According to AM05, trigonal HgZn5Se2Te4 (space group P3m1, no. 156) (remark: doubtful: it includes the strain energy of another functional's geometry) has an enthalpy of formation of -0.39 eV/atom. At the PBEsol level, orthorhombic Cu6Pd2Sn3Sb (space group Pmm2, no. 25) shows a D(E) averaged from about 0.4 eV below to about 0.4 eV above E_F of 0.402 states/eV per atom. According to r2SCAN, orthorhombic Sc2Cu2Al2InSn (space group Cmmm, no. 65) (+0.75% (100) biaxial strain) has a unit cell dimension a of 8.184 Å, a lattice parameter b of 8.383 Å, a c-axis lattice parameter of 4.183 Å, a mass per unit volume of 5.839 g/cm3, an average nearest-neighbor distance of 2.898 Å and a shortest Sc–neighbor distance in the first coordination shell of 2.926 Å. At the PBEsol level, orthorhombic Pu2SOF2 (space group I222, no. 23) shows a V/N of 16.6 Å^3/atom. At the PET-MAD-S 1.6 (machine-learned potential) level, CsZnAlP2 (space group C2/m) shows a V/N of 25.7 Å^3/atom. According to LAK, orthorhombic Li2MgCl4 (space group Cmmm, no. 65) (remark: doubtful) has a direction-averaged hole mass m_h (harmonic mean) of 1.474 m_0. According to PBEsol, VO2(R) has an elastic constant C13 of 164.5 GPa, an elastic constant C33 of 435.6 GPa, an elastic constant C44 of 134.3 GPa, a largest atomic spin magnetic moment of 1.016 μB and a Hill-averaged Poisson ratio of 0.293. According to SevenNet-l3i5 (machine-learned potential), hexagonal TmNiGe (space group P63/mmc, no. 194) has a bulk elastic modulus of 95 GPa. According to WC, FeAuSb4 (space group P2/m) (-1.5% biaxial strain in the (001) plane) has a V/N of 22.4 Å^3/atom. At the r2SCAN level, tetragonal La2MnPt3As4 (space group P-4m2, no. 115) (ferromagnetic order) shows a D(E) averaged from about 0.4 eV below to about 0.4 eV above E_F of 0.351 states/eV per atom, a spin polarisation near the Fermi level of -11.74 % and a largest atomic spin magnetic moment of 4.058 μB. At the PBEsol level, trigonal ordered GaAs0.5Sb0.5 (space group P3m1, no. 156) shows a mass per unit volume of 5.457 g/cm3, an average nearest-neighbor distance of 2.512 Å, a unit cell dimension a of 4.154 Å, a c-axis lattice parameter of 27.37 Å and a mean bond length between the As site and its 4 nearest neighbours of 2.501 Å. According to LDA, trigonal Ti2Zr2S7Se (space group P3m1, no. 156) (remark: doubtful: it includes the strain energy of another functional's geometry) has an enthalpy of formation of -1.49 eV/atom.